Crystal & Space group & Functional & Permittivity at 633 nm (ε1) & Permittivity at 633 nm (ε2) \\
\hline
LaAu$_{2}$GaGe & P4/nmm & r2SCAN meta-GGA & 1.1 & 18 \\